Computed values

Compound; Case; Method; Remark; d_avg of the bonds involved in the stretching mode [angstrom]
α-cristobalite SiO2(101) with 4.9 single silanols per nm²; "band of the antisymmetric B-Cl stretch of Cl bonded to B (mixed with the skeletal bend at B bonded to two Cl and O; one mode per cell) at the reacting site after the step O-SiMe3* + BCl3 → O-BCl2* + SiMe3Cl (earlier: SiMe3(NMe2) binds at O-H and loses NMe2 as HNMe2), 1.6 nm² cell"; rev-vdW-DF2; the product may have lower forms; 1.764